Simulation summary

amorphous InGaZnO4 of low density (4.75 g/cm³), O atom (bonded to 1 In, 1 Ga and 1 Zn; 3.91 Å from the defect) at interstitial H (charge +1; as a hydroxyl; nearest metals Zn at 2.4 Å, Ga at 2.5 Å, Zn at 2.7 Å, Zn at 3.3 Å and Zn at 3.3 Å) / r2SCAN (remark: not checked against measurements; a learned potential made the glass; includes a lasting rearrangement of the glass; without the cell's charged background, about 0.2 eV higher per unit of positive charge; with the core hole its sign may differ) / initial-state O 1s binding-energy shift (relative to its element's mean in the defect-free film) 0.22 eV / initial-state O 1s binding-energy shift (relative to the same atom without the defect) 0.20 eV